Calculations on P_Ir in a-Ir45Ta55 (mean over sites) with DFT (r2SCAN) (remark: not checked against measurements; a learned potential made the glass; only 1 site gave a value; sites were chosen for an easy hop of the host's atom) yield a vacancy binding energy, E_b, with a neighbouring Ir vacancy (positive if attractive) of 0.30 eV and a migration energy for exchange with a neighbouring Ir vacancy of 0.11 eV.